According to vdW-DF-cx, oxygen difluoride [Fm$\bar{3}$m] has a density of states within about 0.2 eV of the Fermi energy of 2.038 states/eV per atom, an average electron speed at the Fermi level of 1.231 10⁵ m/s and a total-energy difference E − E_Pnma of 1181 meV atom⁻¹.

At the r2SCAN level, Ba2MgS3 [P-3m1] shows a computed minimum direct band gap of 2.840 eV.